Task: estimate the the RPA on a reaction (on r2SCAN's orbitals) result for PtRh3Mn4 (I4/mmm) (reaction: release_Mn).
Answer: energy required to release solid manganese within the random phase approximation 0.80 eV per Mn atom